When the recoil ejection of O from the surface of α-cristobalite SiO2(101) surface with 4.9 F atoms per nm² (kick 25° from the outward normal at a random open azimuth to the O atom, which has 2 O-Si bonds to the surface and lies 1.42 Å below the highest atom, 1.63 nm² cell at 0 K, one trajectory after a recoil of 14.03 eV) is calculated with r2SCAN molecular dynamics, the peak retarding force on the recoiling oxygen atom is 7.65 eV/Å, the O rise at F_max is 1.07 Å, the trajectory angle to the surface normal upon detachment of the oxygen is 25 degrees, the lateral KE of the ejected O as it comes clear is 0.29 eV, the slab kinetic energy at the moment of O escape is 0.96 eV and the maximum displacement magnitude among slab atoms when the O recoil has just cleared the surface is 1.06 Å.
When the recoil ejection of O from the surface of bare amorphous InGaZnO4 (kick along the outward normal to the O atom, which has 1 O-In and 1 O-Ga bonds to the surface and is outermost, 1.16 nm² cell at 0 K, one trajectory after a recoil of 6.035 eV) is calculated with r2SCAN molecular dynamics (remark: a learned potential made the glass), the peak retarding force on the recoiling oxygen atom is 5.14 eV/Å, the O rise at F_max is 0.71 Å, the trajectory angle to the surface normal upon detachment of the oxygen is 23 degrees, the lateral KE of the ejected O as it comes clear is 0.07 eV, the slab kinetic energy at the moment of O escape is 0.24 eV and the maximum displacement magnitude among slab atoms when the O recoil has just cleared the surface is 0.32 Å.
We ran r2SCAN molecular dynamics on the recoil ejection of O from the surface of clean (-111) surface of monoclinic HfO2 (kick 25° from the outward normal at a random open azimuth to the O atom, which has 2 O-Hf bonds to the surface and is outermost, 1.31 nm² cell at 0 K, one trajectory after a recoil of 11.14 eV) and found that its peak retarding force on the recoiling oxygen atom is 5.87 eV/Å, its O rise at F_max is 0.64 Å, its trajectory angle to the surface normal upon detachment of the oxygen is 38 degrees, its lateral KE of the ejected O as it comes clear is 0.65 eV, its slab kinetic energy at the moment of O escape is 0.23 eV and its maximum displacement magnitude among slab atoms when the O recoil has just cleared the surface is 0.20 Å.
We ran r2SCAN molecular dynamics on the recoil ejection of O from the surface of bare α-Al2O3(1-102) (kick along the outward normal to the O atom, which has 3 O-Al bonds to the surface and is outermost, 1.22 nm² cell at 0 K, one trajectory after a recoil of 11.69 eV) and found that its peak retarding force on the recoiling oxygen atom is 5.57 eV/Å, its O rise at F_max is 1.07 Å, its trajectory angle to the surface normal upon detachment of the oxygen is 21 degrees, its lateral KE of the ejected O as it comes clear is 0.11 eV, its slab kinetic energy at the moment of O escape is 0.80 eV and its maximum displacement magnitude among slab atoms when the O recoil has just cleared the surface is 0.40 Å.